Calculated properties

crystal; space group; case; lab value; functional; result
NbO(PO4) (niobyl phosphate); P4/nmm, tetragonal; -; -; r2SCAN; "ρ_calc 3.98 g/cm^3; energy relative to the most stable decomposition products 30 meV per atom; E_coh 6.10 eV atom⁻¹"
K2Tc3Se6; C2/c; -; -; r2SCAN; "ρ_calc 5.18 g/cm^3; energy relative to the most stable decomposition products -131 meV per atom; E_coh 4.13 eV atom⁻¹"
CaBPO5; P3121; -; density 3.15 g/cm³ (trigonal, X-ray density); r2SCAN; "ρ_calc 3.16 g/cm^3; energy relative to the most stable decomposition products -11 meV per atom; E_coh 6.11 eV atom⁻¹"
Bi2 O6 Zn1; P-31m, trigonal; -; -; r2SCAN; "ρ_calc 8.35 g/cm^3; energy relative to the most stable decomposition products 163 meV per atom; E_coh 3.47 eV atom⁻¹"
TlSbF6 (thallium hexafluoroantimonate); R-3, rhombohedral; -; -; r2SCAN+rVV10; "ρ_calc 5.95 g/cm^3; energy relative to the most stable decomposition products -167 meV per atom; E_coh 3.81 eV atom⁻¹"
Ga3 La1 Pd1; I4mm, tetragonal; -; -; r2SCAN; "ρ_calc 7.54 g/cm^3; energy relative to the most stable decomposition products 19 meV per atom; E_coh 4.11 eV atom⁻¹; DOS at E_F 0.41 per eV per atom"
double perovskite tricalcium tungstate; -; -; -; r2SCAN; "ρ_calc 5.17 g/cm^3; energy relative to the most stable decomposition products 8 meV per atom; E_coh 6.19 eV atom⁻¹"
P2 Pd2 Ra1; P4/mmm, tetragonal; -; -; r2SCAN; "ρ_calc 7.60 g/cm^3; energy relative to the most stable decomposition products -7 meV per atom; E_coh 4.13 eV atom⁻¹; DOS at E_F 0.21 per eV per atom"
ordered Mg0.25Zn1.75CO4; Pm, monoclinic; -; -; r2SCAN; "ρ_calc 4.99 g/cm^3; energy relative to the most stable decomposition products 165 meV per atom; E_coh 4.68 eV atom⁻¹"
Ba1 O2 Ra1; P-3m1, trigonal; -; -; LDA; ρ_calc 7.78 g/cm^3
Cs1 S2; P1, triclinic; -; -; r2SCAN+rVV10; "ρ_calc 3.34 g/cm^3; E_coh 3.16 eV atom⁻¹"
BOF (boron oxyfluoride); Iba2, orthorhombic; -; -; r2SCAN+D4; ρ_calc 2.75 g/cm^3
Eu1 Fe2 P2; I4/mmm, tetragonal; -; -; r2SCAN; "ρ_calc 6.53 g/cm^3; energy relative to the most stable decomposition products -72 meV per atom; E_coh 4.48 eV atom⁻¹; DOS at E_F 0.25 per eV per atom"
Ba5Pd4As4; Immm; -; -; r2SCAN; "ρ_calc 6.47 g/cm^3; E_coh 3.99 eV atom⁻¹; DOS at E_F 0.242 per eV per atom"
Au1 Y1; Cmcm, orthorhombic; spin polarization neglected; -; r2SCAN+rVV10; "ρ_calc 10.12 g/cm^3; E_coh 5.02 eV atom⁻¹; DOS at E_F 0.707 per eV per atom"
RbSi3P3; Cmc21; -; -; r2SCAN+rVV10; "ρ_calc 2.56 g/cm^3; E_coh 4.06 eV atom⁻¹"
elpasolite Cs2KGaF6; -; -; -; r2SCAN; "ρ_calc 4.48 g/cm^3; energy relative to the most stable decomposition products -38 meV per atom; E_coh 4.10 eV atom⁻¹"
Cu1 Mg2; Fddd, orthorhombic; -; -; r2SCAN; "ρ_calc 3.50 g/cm^3; energy relative to the most stable decomposition products -32 meV per atom; E_coh 2.53 eV atom⁻¹; DOS at E_F 0.28 per eV per atom"
Hg1 Pt2 Sc2; Pmma, orthorhombic; spin polarization neglected; -; r2SCAN+rVV10; "ρ_calc 12.19 g/cm^3; E_coh 5.29 eV atom⁻¹; DOS at E_F 0.466 per eV per atom"
Cl6 Cu3 Rh1; R3, rhombohedral; -; -; PBEsol; ρ_calc 3.97 g/cm^3
Br2 Na2 O1 Tl2; I4/mmm, tetragonal; -; -; rev-vdW-DF2; "ρ_calc 5.59 g/cm^3; energy relative to the most stable decomposition products 54 meV per atom"
CsCl-type AuCd; -; -; AuCd (trigonal, P31m): density 14.02 g/cm³ (298 K, X-ray density, X-ray diffraction); r2SCAN; "ρ_calc 13.65 g/cm^3; energy relative to the most stable decomposition products 5 meV per atom; E_coh 2.46 eV atom⁻¹; DOS at E_F 0.24 per eV per atom"
As2 Pa1; P4/nmm, tetragonal; -; -; PBE; "ρ_calc 9.62 g/cm^3; energy relative to the most stable decomposition products -111 meV per atom; E_coh 5.23 eV atom⁻¹; DOS at E_F 0.68 per eV per atom"
Bi2 Ca1 Ce1 O6; C2/m, monoclinic; -; -; r2SCAN; "ρ_calc 7.21 g/cm^3; energy relative to the most stable decomposition products 93 meV per atom; E_coh 5.10 eV atom⁻¹"